Simulation summary

1. Sr2MoAlO6 (Fm-3m): OFR2 DOS within ~0.4 eV of EF 0.310 states/eV per atom, DOS spin polarization near EF 76.92 %, largest local spin magnetic moment μ_spin 0.827 μ_B
2. MoW2Mn6Si3 (C2/m, No. 12): HSE06 theoretical energy gap 0.00 eV